Mg6Ag10In (P-31m) | r2SCAN | volume 18.4 Å³ per atom
CuTi3Sn2(PO4)6 (P1) | r²SCAN+U | volume 13.0 Å³ per atom